First-principles data

r2SCAN molecular dynamics predicts that one impact of a neutral 35 eV Ar atom on bare Ru(0001) surface (θ = 0° from the surface normal, impact parameter b = 0.77 Å (Ru, top layer) and 1.30 Å (Ru, depth 2.0 Å), T_slab = 0 K, depth = 0 at the topmost host atom, negative above) (remark: one trajectory, not a mean) has a kinetic energy of the projectile (at 29.5 fs) of 10.40 eV, a kinetic energy of the projectile (at 38.6 fs) of 9.34 eV, a kinetic energy of the projectile (at 56.1 fs) of 13.95 eV, a kinetic energy of the projectile (at 64 fs) of 14.56 eV, a kinetic energy of the projectile (at 71.7 fs) of 14.77 eV and a kinetic energy of the projectile (at 87.1 fs) of 14.81 eV.
r2SCAN molecular dynamics gives one impact of a neutral 50 eV Ar atom on reconstructed a-SiO2 surface with F (polar angle 0°, aim offset 0.1 Å from the middle of the largest open gap between the top atoms, incoming line 1.84 Å from F (0.5 Å below top) and 1.56 Å from O (1.2 Å below top), 0 K substrate, at the moment the projectile feels the largest force) (remark: the total energy wasn't well conserved; one trajectory, not a mean; a learned potential made the glass) a kinetic energy of the projectile of 17.63 eV.
r2SCAN molecular dynamics predicts that one impact of a neutral 5 eV H atom on rearranged form of amorphous Si3N4 with F and NH (incident along the normal, on a line that passes 1.77 Å from H 0.7 Å above the top and 1.30 Å from N at the top, slab at 0 K, depths below the host's highest atom, negative above it) (remark: one trajectory, not a mean; a learned potential made the glass) has a kinetic energy of the projectile (at 12.4 fs) of 1.51 eV, a kinetic energy of the projectile (at 14.7 fs) of 2.87 eV, a kinetic energy of the projectile (at 19.4 fs) of 4.28 eV, a kinetic energy of the projectile (at 26 fs) of 4.00 eV, a kinetic energy of the projectile (at 33.1 fs) of 4.10 eV and a kinetic energy of the projectile (at 37.5 fs) of 4.33 eV.
r2SCAN molecular dynamics gives one impact of a neutral 25 eV Xe atom on bare Cu(111) surface (impact along the surface normal, target point offset 0.1 Å from the highest Cu, initial lateral distances 0.10 Å to top Cu and 1.36 Å to subsurface Cu (2.1 Å deep), substrate temperature 0 K, depths referenced to the highest host atom, positive inward) (remark: one trajectory, not a mean) a kinetic energy of the projectile (at 1.3 fs) of 25.04 eV, a kinetic energy of the projectile (at 11.6 fs) of 25.04 eV, a kinetic energy of the projectile (at 22.3 fs) of 25.01 eV, a kinetic energy of the projectile (at 33 fs) of 24.40 eV, a kinetic energy of the projectile (at 44.2 fs) of 18.84 eV and a kinetic energy of the projectile (at 49.4 fs) of 11.74 eV.